{"formula": "Cs4IrS2O2", "sg": "P-1", "xc": "LDA", "remark": "doubtful: it includes the strain energy of another functional's geometry", "formation energy [eV per atom]": -1.31}
{"formula": "Pt3Al", "sg": "I4/mcm", "case": "Ni_Al, 1 of 8 replaced", "xc": "rVV10", "density of states within about 0.4 eV of the Fermi level [states/eV per atom]": 0.794, "net spin moment of the cell [μB]": 0.000, "largest spin moment on one atom [μB]": 0.000}
{"formula": "TaIr3 (0001) surface", "sg": "R-3m", "case": "slab thickness = 17.8 Å", "xc": "HSE12s", "work function [eV]": 5.53}
{"formula": "CdHfF6 (001) surface", "sg": "Fm-3m", "case": "slab thickness = 4.2 Å", "xc": "HISS+SOC", "ionization energy [eV]": 11.48}
{"formula": "LaPt3Sb", "sg": "I4mm", "case": "(100) surface, 12.5 Å film", "xc": "HSE12s", "work function [eV]": 3.87}
{"formula": "SnSTe", "sg": "I41md", "case": "neutral V_S, 24-atom host supercell, chemical potentials taken from the elemental phases", "xc": "r²SCAN", "remark": "doubtful: the cells may differ in a second way, such as a distortion that only some of them made, so their differences needn't come from the stated change", "formation energy [eV]": 1.08}
{"formula": "Zr9Mo3PdRh5", "sg": "P312", "case": "far pair", "xc": "HSE03", "remark": "doubtful: it includes the strain energy of another functional's geometry", "interaction energy of the pair (negative for attraction) [eV]": -0.172}
{"formula": "Hf3SnS4Se4", "sg": "P3m1", "case": "Br_S (site 2 of 4), 1 of 12 replaced", "xc": "OFR2", "remark": "doubtful: the moment doesn't fit the electron count, so bands are partly filled on this k-mesh", "net spin moment of the cell [μB]": 0.535, "largest spin moment on one atom [μB]": 0.098}